{"formula": "YNbO4", "sg": "I4_1/amd", "xc": "r2SCAN", "square root of the per-axis mean-square displacement (MSD) of Y at 298 K [Å]": 0.075, "square root of the per-axis mean-square displacement (MSD) of Nb at 298 K [Å]": 0.071, "square root of the per-axis mean-square displacement (MSD) of O at 298 K [Å]": 0.107}
{"formula": "Sr7CaPd2O12", "sg": "R32", "xc": "r2SCAN", "square root of the per-axis mean-square displacement (MSD) of Sr at 298 K [Å]": 0.077, "square root of the per-axis mean-square displacement (MSD) of Ca at 298 K [Å]": 0.075, "square root of the per-axis mean-square displacement (MSD) of Pd at 298 K [Å]": 0.057, "square root of the per-axis mean-square displacement (MSD) of O at 298 K [Å]": 0.083}
{"formula": "MgZnPdF6", "sg": "P-31c", "xc": "r2SCAN", "square root of the per-axis mean-square displacement (MSD) of Mg at 298 K [Å]": 0.086, "square root of the per-axis mean-square displacement (MSD) of Zn at 298 K [Å]": 0.088, "square root of the per-axis mean-square displacement (MSD) of Pd at 298 K [Å]": 0.075, "square root of the per-axis mean-square displacement (MSD) of F at 298 K [Å]": 0.102}
{"formula": "TlP5", "sg": "Pmc2_1", "xc": "r2SCAN", "square root of the per-axis mean-square displacement (MSD) of Tl at 298 K [Å]": 0.220, "square root of the per-axis mean-square displacement (MSD) of P at 298 K [Å]": 0.118}
{"formula": "KNiAsO4", "sg": "R-3", "xc": "r2SCAN+U", "square root of the per-axis mean-square displacement (MSD) of K at 298 K [Å]": 0.120, "square root of the per-axis mean-square displacement (MSD) of Ni at 298 K [Å]": 0.076, "square root of the per-axis mean-square displacement (MSD) of As at 298 K [Å]": 0.071, "square root of the per-axis mean-square displacement (MSD) of O at 298 K [Å]": 0.093}
{"formula": "RbBO2", "sg": "R-3c", "xc": "r2SCAN", "square root of the per-axis mean-square displacement (MSD) of Rb at 298 K [Å]": 0.140, "square root of the per-axis mean-square displacement (MSD) of B at 298 K [Å]": 0.124, "square root of the per-axis mean-square displacement (MSD) of O at 298 K [Å]": 0.143}
{"formula": "TiTe3O8", "sg": "Ia-3", "xc": "r2SCAN", "square root of the per-axis mean-square displacement (MSD) of Ti at 298 K [Å]": 0.077, "square root of the per-axis mean-square displacement (MSD) of Te at 298 K [Å]": 0.089, "square root of the per-axis mean-square displacement (MSD) of O at 298 K [Å]": 0.104}
{"formula": "BiCuP2Se6", "sg": "R-3", "xc": "r2SCAN+rVV10", "square root of the per-axis mean-square displacement (MSD) of Bi at 298 K [Å]": 0.138, "square root of the per-axis mean-square displacement (MSD) of Cu at 298 K [Å]": 0.169, "square root of the per-axis mean-square displacement (MSD) of P at 298 K [Å]": 0.125, "square root of the per-axis mean-square displacement (MSD) of Se at 298 K [Å]": 0.145}
{"formula": "A15 V3Pt", "sg": "Pm-3n", "xc": "r2SCAN", "square root of the per-axis mean-square displacement (MSD) of V at 298 K [Å]": 0.064, "square root of the per-axis mean-square displacement (MSD) of Pt at 298 K [Å]": 0.058}
{"formula": "La2AgGaS5", "sg": "Cmc21", "xc": "r2SCAN", "square root of the per-axis mean-square displacement (MSD) of Ag at 298 K [Å]": 0.155, "square root of the per-axis mean-square displacement (MSD) of La at 298 K [Å]": 0.096, "square root of the per-axis mean-square displacement (MSD) of Ga at 298 K [Å]": 0.096, "square root of the per-axis mean-square displacement (MSD) of S at 298 K [Å]": 0.099}
{"formula": "ZrCu2P2", "sg": "P-3m1", "xc": "r2SCAN", "square root of the per-axis mean-square displacement (MSD) of Zr at 298 K [Å]": 0.070, "square root of the per-axis mean-square displacement (MSD) of Cu at 298 K [Å]": 0.089, "square root of the per-axis mean-square displacement (MSD) of P at 298 K [Å]": 0.070}
{"formula": "PdGeF6", "sg": "P-31c", "xc": "r2SCAN", "square root of the per-axis mean-square displacement (MSD) of Pd at 298 K [Å]": 0.084, "square root of the per-axis mean-square displacement (MSD) of Ge at 298 K [Å]": 0.076, "square root of the per-axis mean-square displacement (MSD) of F at 298 K [Å]": 0.107}
{"formula": "Zn7P10", "sg": "Fdd2", "xc": "r2SCAN", "square root of the per-axis mean-square displacement (MSD) of Zn at 298 K [Å]": 0.114, "square root of the per-axis mean-square displacement (MSD) of P at 298 K [Å]": 0.084}
{"formula": "Mn5SiB2", "sg": "I4/mcm", "xc": "r2SCAN", "square root of the per-axis mean-square displacement (MSD) of Mn at 298 K [Å]": 0.059, "square root of the per-axis mean-square displacement (MSD) of Si at 298 K [Å]": 0.060, "square root of the per-axis mean-square displacement (MSD) of B at 298 K [Å]": 0.067}
{"formula": "Ca2ScTaO6", "sg": "P21/m", "xc": "r2SCAN", "square root of the per-axis mean-square displacement (MSD) of Ca at 298 K [Å]": 0.084, "square root of the per-axis mean-square displacement (MSD) of Sc at 298 K [Å]": 0.063, "square root of the per-axis mean-square displacement (MSD) of Ta at 298 K [Å]": 0.056, "square root of the per-axis mean-square displacement (MSD) of O at 298 K [Å]": 0.081}
{"formula": "CdPdF6", "sg": "R-3", "xc": "r2SCAN", "square root of the per-axis mean-square displacement (MSD) of Cd at 298 K [Å]": 0.124, "square root of the per-axis mean-square displacement (MSD) of Pd at 298 K [Å]": 0.106, "square root of the per-axis mean-square displacement (MSD) of F at 298 K [Å]": 0.147}
{"formula": "MgHgCd2S4", "sg": "I-42m", "xc": "r2SCAN+rVV10", "square root of the per-axis mean-square displacement (MSD) of Mg at 298 K [Å]": 0.123, "square root of the per-axis mean-square displacement (MSD) of Hg at 298 K [Å]": 0.162, "square root of the per-axis mean-square displacement (MSD) of Cd at 298 K [Å]": 0.136, "square root of the per-axis mean-square displacement (MSD) of S at 298 K [Å]": 0.120}
{"formula": "NbSe2Cl2", "sg": "P-1", "xc": "r2SCAN+rVV10", "square root of the per-axis mean-square displacement (MSD) of Nb at 298 K [Å]": 0.089, "square root of the per-axis mean-square displacement (MSD) of Se at 298 K [Å]": 0.112, "square root of the per-axis mean-square displacement (MSD) of Cl at 298 K [Å]": 0.110}
{"formula": "HoNi4P2", "sg": "P4_2/mnm", "xc": "r2SCAN", "square root of the per-axis mean-square displacement (MSD) of Ho at 298 K [Å]": 0.063, "square root of the per-axis mean-square displacement (MSD) of Ni at 298 K [Å]": 0.073, "square root of the per-axis mean-square displacement (MSD) of P at 298 K [Å]": 0.066}
{"formula": "ZnMn3O7·3H2O", "sg": "R-3", "xc": "r2SCAN+U+rVV10", "square root of the per-axis mean-square displacement (MSD) of Zn at 298 K [Å]": 0.088, "square root of the per-axis mean-square displacement (MSD) of Mn at 298 K [Å]": 0.065, "square root of the per-axis mean-square displacement (MSD) of O at 298 K [Å]": 0.088, "square root of the per-axis mean-square displacement (MSD) of H at 298 K [Å]": 0.216}
{"formula": "TbCl2F", "sg": "C2/c", "xc": "r2SCAN", "square root of the per-axis mean-square displacement (MSD) of Tb at 298 K [Å]": 0.084, "square root of the per-axis mean-square displacement (MSD) of Cl at 298 K [Å]": 0.113, "square root of the per-axis mean-square displacement (MSD) of F at 298 K [Å]": 0.124}
{"formula": "Cu2BeSiS4", "sg": "I-42m", "xc": "r2SCAN", "square root of the per-axis mean-square displacement (MSD) of Cu at 298 K [Å]": 0.110, "square root of the per-axis mean-square displacement (MSD) of Be at 298 K [Å]": 0.097, "square root of the per-axis mean-square displacement (MSD) of Si at 298 K [Å]": 0.078, "square root of the per-axis mean-square displacement (MSD) of S at 298 K [Å]": 0.082}
{"formula": "SrThP2S8", "sg": "P4_2/mbc", "xc": "r2SCAN+rVV10", "square root of the per-axis mean-square displacement (MSD) of Sr at 298 K [Å]": 0.121, "square root of the per-axis mean-square displacement (MSD) of Th at 298 K [Å]": 0.099, "square root of the per-axis mean-square displacement (MSD) of P at 298 K [Å]": 0.103, "square root of the per-axis mean-square displacement (MSD) of S at 298 K [Å]": 0.121}
{"formula": "NaBS2", "sg": "R-3c", "xc": "r2SCAN", "square root of the per-axis mean-square displacement (MSD) of Na at 298 K [Å]": 0.198, "square root of the per-axis mean-square displacement (MSD) of B at 298 K [Å]": 0.140, "square root of the per-axis mean-square displacement (MSD) of S at 298 K [Å]": 0.159}